* wurtzite-structure AlN containing 16.7 at.% magnesium and 16.7 at.% hafnium relative to total cations, ε = 0% (biaxial), (0001) film, Al32Mg8Hf8N48 SQS supercell, collective wurtzite-to-wurtzite inversion via the layered-hexagonal geometry: GGA-PBEsol (remark: not checked against measurements) barrier height for polarization switching 222.7 meV per formula unit, ΔE between final and initial polarization states, E_final − E_initial, with dopants kept on their original sites -6.1 meV per formula unit, ferroelectric polarization P_s along c, half of the total reversal 2P_s 115.2 μC/cm2
* La-substituted polar orthorhombic Hf0.5Zr0.5O2 with La on 12.5% of cation sites and 3.12% of the O sites vacant to compensate it, film orientation (111), biaxial strain 0%, one Hf14Zr14La4O62 SQS, switching path: uniform, via Pbcm, oxygen through the cation planes: DFT-LDA (remark: not checked against measurements; includes an atom's hop to another site) barrier height for polarization switching 180.7 meV per formula unit, ΔE between final and initial polarization states, E_final − E_initial, with dopants kept on their original sites 54.4 meV per formula unit, ferroelectric polarization P_s along c, half of the total reversal 2P_s 75.2 μC/cm2